With PET-OMAD-S+D3(BJ) (machine-learned potential), we obtain for HgCd3SeTe3 (space group Cm, monoclinic) a shear modulus (Hill average) of 11.69 GPa, a Young's modulus (Hill average) of 32.39 GPa, a Poisson's ratio (Hill average) of 0.385, a longitudinal speed of sound in a polycrystal of 3.089 km/s, a transverse speed of sound in a polycrystal of 1.334 km/s and an elastic Debye temperature of 141.9 K.